At the r2SCAN+rVV10 level, LiGe2P2 (R-3m) shows a net magnetization of 0.0 μ_B/atom. At the r2SCAN meta-GGA level, B2Li3O6Sc (P1, #1) shows a calculated band gap of 5.2 eV. At the DFT (PBEsol) level, Hf4TeSe (P-6m2) shows an intrinsic resistivity at 300 K of 53 micro-ohm cm. According to r2SCAN meta-GGA, NaO3Ta (R3c, #161) has a crystal density of 7.07 g/cm^3, a formation energy ΔEcp relative to the most competing phases of -53 meV per atom and an atomization energy per atom of 6.41 eV per atom. In experiments on NaO3Ta (perovskite type, Pnma), the density is 7.119 g/cm³ (X-ray cell volume).